[r²SCAN+SOC] CaZnAsF (space group P4/nmm): thermopower S (undoped, a direction, 900 K) = -156 uV/K, intrinsic c-axis thermopower at 900 K = -854 uV/K
[r²SCAN+SOC] SrCa₂SbN (space group P4/mmm) (remark: The undoped crystal's own electrons and holes change the coefficient by 10 μV/K or more up to 10¹⁸ per cm³ at 600 K and up to 10¹⁹ at 900 K, and the second set's often at heavier doping and lower temperature too. Those values hang on the gap, and on giving electrons and holes the same relaxation time. r2SCAN usually makes a gap too narrow. HSE06 gives these bands a gap of 0.87 eV): thermopower S (undoped, a direction, 300 K) = -118 uV/K, thermopower S (undoped, a direction, 600 K) = -76 uV/K, thermopower S (undoped, a direction, 900 K) = -66 uV/K, intrinsic c-axis thermopower at 300 K = 26 uV/K, intrinsic c-axis thermopower at 600 K = -34 uV/K, intrinsic c-axis thermopower at 900 K = -50 uV/K
[r²SCAN+SOC] Ge3TeSe2 (space group P21/m) (remark: The undoped crystal's own electrons and holes change the coefficient by 10 μV/K or more up to 10¹⁸ per cm³ at 300 K, up to 10¹⁹ at 600 K and up to 10²⁰ at 900 K, and the second set's often at heavier doping and lower temperature too. Those values, of which some even have their sign reversed, hang on the gap, and on giving electrons and holes the same relaxation time. r2SCAN usually makes a gap too narrow. HSE06 gives these bands a gap of 0.42 eV): undoped Seebeck coefficient along the third-best conducting direction at 300 K = -521 uV/K, undoped Seebeck coefficient along the third-best conducting direction at 600 K = -343 uV/K, undoped Seebeck coefficient along the third-best conducting direction at 900 K = -328 uV/K
[HSE06+SOC] LaTe₂ (space group Pma2): intrinsic c-axis thermopower at 300 K = -83 uV/K, intrinsic c-axis thermopower at 600 K = -131 uV/K, intrinsic c-axis thermopower at 900 K = -152 uV/K
[HSE06+SOC] BaAu₂ (space group P6/mmm): S (undoped, 300 K) = -6 uV/K, S (undoped, 600 K) = -12 uV/K, S (undoped, 900 K) = -16 uV/K
[r²SCAN+SOC] RhAsS (space group Pca21) (remark: The undoped crystal's own electrons and holes change the coefficient by 10 μV/K or more up to 10¹⁸ per cm³ at 900 K, and the second set's often at heavier doping and lower temperature too. Those values hang on the gap, and on giving electrons and holes the same relaxation time. r2SCAN usually makes a gap too narrow. HSE06 gives these bands a gap of 1.83 eV): thermopower S (undoped, a direction, 900 K) = 175 uV/K, undoped thermopower at 900 K with ∇T along b = 237 uV/K, intrinsic c-axis thermopower at 900 K = 51 uV/K
[r²SCAN+SOC] AgF (space group P6₃/mmc) (remark: The undoped crystal's own electrons and holes change the coefficient by 10 μV/K or more up to 10¹⁹ per cm³ at 300 K, up to 10²⁰ at 600 K and up to 10²¹ at 900 K, and the second set's often at heavier doping and lower temperature too. Those values, of which some even have their sign reversed, hang on the gap, and on giving electrons and holes the same relaxation time. r2SCAN usually makes a gap too narrow. HSE06 gives these bands a gap of 1.43 eV): S (undoped, 300 K) = -158 uV/K, S (undoped, 600 K) = -100 uV/K, S (undoped, 900 K) = -87 uV/K
[r²SCAN+SOC] ScCuSi (space group Pnma) (remark: The undoped crystal's own electrons and holes change the coefficient by 10 μV/K or more up to 10²¹ per cm³ at 300 K, up to 10²¹ at 600 K and up to 10²¹ at 900 K, and the second set's often at heavier doping and lower temperature too. Those values hang on the overlap, and on giving electrons and holes the same relaxation time. r2SCAN can close a real gap. HSE06 gives these bands no gap): intrinsic c-axis thermopower at 300 K = 2 uV/K, intrinsic c-axis thermopower at 600 K = -3 uV/K, intrinsic c-axis thermopower at 900 K = -6 uV/K